DFT results

PBE+D3(BJ) gives ordered SnSe1.5S0.5 (Cm) a volume per atom of 24.8 Å³/atom.
PET-OMat-S (machine-learned potential) gives Mg2In3As3 (P4mm) (remark: doubtful: it relaxed to a cell whose proportions differ from the given one's by over 8%) a lowest q = 0 optical phonon frequency ν_opt (minus sign if imaginary) of 24.02 cm⁻¹.
r2SCAN meta-GGA gives a 2D form of ordered GaSe0.25S0.75 a unit-cell edge length a of 3.645 Å, a unit-cell parameter b of 6.305 Å, a mean nearest-neighbor separation of 2.353 Å, a geometric thickness (center to center of the outermost atoms) of 4.701 Å, a shortest S–neighbor distance in the first coordination shell of 2.327 Å and a first-shell S bond distance (max.) of 2.350 Å.
DFT (PBEsol) gives Ge2BiSb3Te8 (Cm) (uniaxial strain ε = -1.6% along [100]) a volume per atom of 31.6 Å³/atom.
GFN1-xTB (tight binding) gives Ge7C (P3m1) a volume per atom of 21.5 Å³/atom.
r2SCAN+rVV10 predicts that Cr2OSI2 (Pmm2) (remark: doubtful) has a m_h* (harmonic average over directions) of 1.545 m0.
DFT-LDA gives MnNi2SnS6 (Cm) ((001) plane strained biaxially by +3%) a near-Fermi-level density of states (DOS, window half-width ≈ 0.2 eV) of 0.541 states/eV per atom.
DFT (PBE) gives Ba2Ni3As2P2 (Ibam) a volume per atom of 20.1 Å³/atom.
mBJ predicts that YInAlN3 (P21) ([100], [010] shear strain component = +2.4%) has a calculated lowest direct bandgap of 3.362 eV.
PET-OMat-S (machine-learned potential) predicts that RuNi7Si4 (P-3m1) has a bulk modulus B_0 of 212 GPa.
DFT (PBEsol) gives TiIr2NiSi4 (Pm) a near-Fermi-level density of states (DOS, window half-width ≈ 0.2 eV) of 0.535 states/eV per atom.
PET-OMat-S (machine-learned potential) gives AlWCo6 (P-6m2) a single-crystal elastic constant C44 of 76.96 GPa.